First-principles data

* KSnCl3 (P212121): r²SCAN+rVV10 depth of the self-trapped hole's level 2.20 eV, hole self-trapping energy 0.84 eV
* K$_2$PbP$_4$O$_{12}$ (#82): DFT-r2SCAN depth of the self-trapped hole's level 1.91 eV, hole self-trapping energy 0.74 eV
* Ba$_3$Er$_2$O$_5$Te (#123): DFT-r2SCAN depth of the self-trapped hole's level 1.06 eV, hole self-trapping energy 0.17 eV
* cubic antiperovskite lithium oxide chloride: DFT-r2SCAN depth of the self-trapped hole's level 2.15 eV, hole self-trapping energy 0.79 eV
* Ba3Dy2O5Cl2 (I4/mmm): DFT-r2SCAN depth of the self-trapped hole's level 1.88 eV, hole self-trapping energy 0.59 eV
* MgCd$_5$As$_2$Cl$_6$ (#164): r²SCAN+rVV10 depth of the self-trapped hole's level 1.08 eV, hole self-trapping energy 0.45 eV
* RbDyO$_2$ (#166): DFT-r2SCAN depth of the self-trapped hole's level 1.30 eV, hole self-trapping energy 0.47 eV
* xenotime-type holmium orthoarsenate: DFT-r2SCAN depth of the self-trapped hole's level 1.86 eV, hole self-trapping energy 0.61 eV